First-principles data

monoclinic HfO2 (space group P21/c), Ba on Hf's site next to interstitial H, charge 0, spin 1/2, about C1 symmetry, nucleus: O with 3 Hf at 2.00 to 2.88 Å, 1 O at 2.04 Å and 1 Ba at 2.44 Å, 2.04 Å from the atom with the most spin
functional: HSE06
remark: this charge is never the stable one
¹⁷O A-tensor eigenvalue of smallest magnitude: 3.29 MHz
principal component of A(¹⁷O) with the second-largest magnitude: 4.95 MHz
¹⁷O principal hyperfine coupling constant (largest in magnitude): -212 MHz
core-polarization contribution to the ¹⁷O isotropic hyperfine coupling constant: 61.7 MHz